compound	symmetry	case	theory	remark	C_Q(¹¹⁵In) [MHz]	spin-up minus spin-down electron count in the atom's Voronoi cell [electrons]
InGaZnO4	P2/m	Hf on In's site next to interstitial O, Ga and Zn ordered in rows, charge +2, spin 1/2, on the In site with 6 O at a mean 2.19 Å, about Cs symmetry, nucleus: In with 6 O at 2.16 to 2.24 Å, 4.76 Å from the atom with the most spin	PBEsol on HSE06 geometries	-	181	0.000
bixbyite In2O3	Ia-3	C on O's site next to a vacancy of O, charge +1, spin 1/2, about C1 symmetry, nucleus: In with 4 O at 2.06 to 2.30 Å and 1 C at 2.12 Å, 2.12 Å from the atom with the most spin	PBEsol on HSE06 geometries	this charge is never the stable one	-308	-0.003